DFT results

| Formula | Symmetry | Case | Method | Remark | Result |
|---|---|---|---|---|---|
| 4H-SiC | P63mc | Si on C's site next to Si on C's site, 4H polytype, charge 0, on the C site with 4 Si at 1.89 Å and the C site with 4 Si at 1.88 to 1.90 Å | DFT-r2SCAN | such values missed their lab check | initial-state chemical shift of the C 1s binding energy with respect to the defect-free host, averaged over 2 atoms located 3.5 Å from the center of the defect 0.06 eV; initial-state chemical shift of the carbon 1s binding energy for one atom 3.9 Å from the centre of the defect, referenced to the perfect lattice 0.11 eV; initial-state chemical shift of the C 1s binding energy with respect to the defect-free host, averaged over 3 atoms located 4.1 Å from the center of the defect 0.01 eV; initial-state chemical shift of the carbon 1s binding energy for one atom 4.2 Å from the centre of the defect, referenced to the perfect lattice 0.00 eV; initial-state chemical shift of the carbon 1s binding energy for one atom 5.6 Å from the centre of the defect, referenced to the perfect lattice -0.16 eV |
| diamond (carbon) | - | sulfur on a lattice site adjacent to sulfur on a lattice site, charge state 0 | DFT-r2SCAN | such values missed their lab check; one k-point can split like atoms by about 0.3 eV | initial-state chemical shift of the C 1s binding energy with respect to the defect-free host, averaged over 2 atoms located 2.1 Å from the center of the defect -0.45 eV; initial-state chemical shift of the C 1s binding energy with respect to the defect-free host, averaged over 4 atoms located 2.2 Å from the center of the defect -0.49 eV; initial-state chemical shift of the carbon 1s binding energy for one atom 2.6 Å from the centre of the defect, referenced to the perfect lattice 0.24 eV; initial-state chemical shift of the C 1s binding energy with respect to the defect-free host, averaged over 9 atoms located 2.7 Å from the center of the defect 0.23 eV |